DFT results

| compound | space group | functional | DOS near EF (about ±0.4 eV) [states/eV per atom] | spin polarization around the Fermi energy [%] | maximum site-projected spin moment [μ_B] |
|---|---|---|---|---|---|
| TiMoCo6 | Pmm2 | vdW-DF-C09 | 1.297 | -3.92 | 0.377 |